First-principles data

- In2Se2S (Cc): r2SCAN+rVV10 B_0 28 GPa
- La4Co3IO14 (P1): r2SCAN+U B_0 131 GPa
- TaReB (Cmcm): DFT (r2SCAN) B_0 331 GPa
- Zr4Sb2O13 (P1): DFT (r2SCAN) B_0 154 GPa
- double perovskite Ba2CaTeO6: r2SCAN+rVV10 B_0 122 GPa
- Ba2CoN (I4/mcm): DFT-PBEsol B_0 51 GPa
- Hf2Ta4VW6 (Cm): DFT (r2SCAN) B_0 232 GPa
- Bi4Fe2O9 (C2): r2SCAN+rVV10 B_0 57 GPa